We ran r2SCAN on r2SCAN+rVV10 geometries on a W atom (bonded to O and 4 F, and to O of the surface) of intact adsorbed WOF4 on silanol-terminated SiO$_{2}$ (α-cristobalite, (101) face) with 4.9 single ≡Si–OH sites per nm² (surface coverage 0.61 nm⁻²) (remark: less sure, as electrons probably drifted into a level that the hole pulls down) and found that its Bader charge of W (with the core hole, counting its charge) is 3.11 e and its adsorbate's gain of Bader electrons with the core hole (which overstates the charge transfer) is 0.17.
When YCoSi2 (Cmcm) (r2SCAN structure, axes c < a < b) is calculated with PBEsol + Boltzmann transport with a constant mean free path (remark: the same calculation in r2SCAN missed its lab check; so anisotropic that a polycrystal's value can lie far from the mean), the apparent carrier density from the size of the mean Hall coefficient at 295 K is 3.49 ×10²² cm⁻³ and the Hall mobility at 295 K per nm of mean free path is 1.42 cm²/(V s).